Simulation summary

Calculations on the (100) surface of V2AuS4 (Imm2) (7.8 Å film) with r2SCAN yield a work function of 4.91 eV. Calculations on the (010) surface of RbSr2TaO5 (Immm) (6.2 Å film) with HSE06 yield a calculated energy gap of 3.33 eV.